Simulation summary

With transition-state theory on rev-vdW-DF2//r2SCAN+rVV10 (no better than guessing on published processes), we obtain for the initial uptake of bis(ethylbenzene)molybdenum after the inhibitor pyridine (100 Pa; a full layer wherever it stays) on bare TiN(100) versus amorphous Al2O3 with 7.2 OH per nm² (precursor at 10 Pa) (remark: this method missed its lab check on sticking probabilities; first steps on ideal surfaces, not a film's selectivity; one patch of a glass that a learned potential made; the slab has a lower form; this approach missed its lab check on selectivity; uptake on Al2O3 may be too low; uptake on TiN(100) is rough) a log10 of the uptake rate on TiN(100) over that on Al2O3 (150 °C) of -16.8.